Formula	Symmetry	Method	ħω_p [eV]	rms Fermi velocity ⟨v_F²⟩^(1/2) [×10⁵ m/s]	Product of resistivity and mean free path [×10⁻¹⁶ Ω m²]	Minimum plasma energy ħω_p [eV]	Plasma frequency along the direction where it is highest [eV]	Product of resistivity and electron mean free path along the most favourable axis [×10⁻¹⁶ Ω m²]
Ca8Pt2Cu	Cm, monoclinic	r²SCAN	2.51	3.17	26.8	2.40	2.64	24.4